{"compound": "ordered GaTe0.25Se0.5S0.25", "space_group": "#156", "system": "-1% strain applied along the [11-20] axis", "method": "PBE0@PBE", "calculated lowest direct bandgap [eV]": 1.639}
{"compound": "Ta2NbAsO10", "space_group": "#38", "method": "PBE", "calculated lowest direct bandgap [eV]": 3.198}
{"compound": "BAlN2", "space_group": "#8", "method": "HSE06@PBE", "calculated lowest direct bandgap [eV]": 5.920}
{"compound": "ordered Si0.75Sn0.25", "space_group": "#115", "method": "PBE", "calculated lowest direct bandgap [eV]": 0.497}
{"compound": "PbZrO3", "space_group": "Amm2", "system": "+2% biaxial strain in the (001) plane", "method": "RPBE", "calculated lowest direct bandgap [eV]": 2.924}
{"compound": "Cd5S4Se", "space_group": "Cm", "method": "PBE0@PBE", "calculated lowest direct bandgap [eV]": 2.443}
{"compound": "In2AlGaO6", "space_group": "R3", "system": "at 3 GPa", "method": "RPBE", "calculated lowest direct bandgap [eV]": 2.431}
{"compound": "LaLuAl2O6", "space_group": "#121", "system": "+2.4% strain applied along the [001] axis", "method": "PBE", "calculated lowest direct bandgap [eV]": 3.690}